Computed values

the gas-phase reaction [ZnH(OH)]2 → 2 ZnH(OH) | CCSD(T)//PBE0-D3(BJ) (remark: not checked against measurements) | ΔH_diss(298 K) 169.5 kJ/mol
gas-phase reaction [Cu(OiPr)]2 → 2 Cu(OiPr) | r2SCAN-D4//PBE0-D3(BJ) (remark: not checked against measurements) | ΔH_diss(298 K) 243.5 kJ/mol
the gas-phase reaction Nb2F10 → 2 NbF5 | r2SCAN+rVV10//PBE0-D3(BJ) (remark: not checked against measurements) | dissociation enthalpy ΔH_diss at 298 K 94.9 kJ/mol
the gas-phase reaction [NiBr2]2 → 2 NiBr2 | ωB97M(2)//PBE0-D3(BJ) (remark: not checked against measurements; a ground state's spin is unsure) | ΔH_diss(298 K) 131.3 kJ/mol